Ga3AlP4 [P-43m], Ag on Ga's site, an ordered alloy by r2SCAN (remark: the spin is unsure) → number of unpaired electrons in the +1 charge state 3, number of unpaired electrons in the -1 charge state 1, number of unpaired electrons in the -2 charge state 0.0, Ag local moment for q = +1 (PAW sphere) 0.33 Bohr magnetons